Within r2SCAN+rVV10, the reaction MoO2Br* + H2 → MoHOBr(OH)* on methylated amorphous SiO2 (a model of SiOCH), with 2.8 Si-CH3 and 1.4 OH per nm², carrying the product of O-H* + MoO2Br2 → O-MoO2Br* + HBr (1.45 nm² cell) (remark: one patch of a glass that a learned potential made; the slab may have a lower form) is found to have a H-O distance at the transition state (a bond that the reaction forms) of 1.21 Å, a Mo-H distance at the transition state (a bond that the reaction forms) of 1.86 Å, a H-H distance at the transition state (a bond that the reaction breaks) of 1.11 Å and a lower bound on the transition state's imaginary frequency of 1517 cm-1.
The reaction OctSH → C8H17S* + H* (by S-H scission; OctSH = 1-octanethiol) on amorphous Al2O3 surface with an OH density of 7.2 nm⁻² (in-plane cell area 2.22 nm²) was studied in r2SCAN+rVV10 (remark: one patch of a glass that a learned potential made; the slab has a lower form), where its H-O distance at the transition state (a bond that the reaction forms) equals 1.20 Å, its S-Al distance at the transition state (a bond that the reaction forms) equals 2.39 Å, its S-H distance at the transition state (a bond that the reaction breaks) equals 1.66 Å and its lower bound on the transition state's imaginary frequency equals 686 cm-1.
Within r2SCAN+rVV10, the reaction OH* + triazole → C2H2N3* + H2O (triazole = 1,2,4-triazole) on amorphous HfO2 with 6.7 OH per nm² (1.19 nm² cell) (remark: one patch of a glass that a learned potential made) is found to have a H-O distance at the transition state (a bond that the reaction forms) of 1.18 Å, a Hf-N distance at the transition state (a bond that the reaction forms) of 2.34 Å, a N-H distance at the transition state (a bond that the reaction breaks) of 1.32 Å, a Hf-O distance at the transition state (a bond that the reaction breaks) of 2.25 Å, a lower bound on the transition state's imaginary frequency of 442 cm-1 and a zero-point correction to the transition-state energy (relative to the separated reactants) of -0.07 eV.
The reaction O-H* + MoOF4 → O-MoF4(OH)* on amorphous Ta2O5 surface with an OH density of 4.7 nm⁻² (in-plane cell area 1.27 nm²) was studied in r2SCAN+rVV10 (remark: one patch of a glass that a learned potential made; other bonds change too; the slab has a lower form), where its H-O distance at the transition state (a bond that the reaction forms) equals 1.12 Å, its Mo-O distance at the transition state (a bond that the reaction forms) equals 1.82 Å, its O-H distance at the transition state (a bond that the reaction breaks) equals 1.32 Å and its lower bound on the transition state's imaginary frequency equals 349 cm-1.